Computed values

Formula & Space group & System & Theory & Lattice constant a [Å] & Lattice constant c [Å] & Density [g/cm³] & Mean distance to the nearest neighbour [Å] & Shortest distance from Tm to its first shell of neighbours [Å] & Longest distance from Tm to its first shell of neighbours [Å] \\
\hline
NaO$_{2}$Tm & I4$_{1}$/amd & (001)-plane biaxial strain: -3% & PBE & 4.448 & 10.69 & 7.031 & 2.253 & 2.253 & 2.313 \\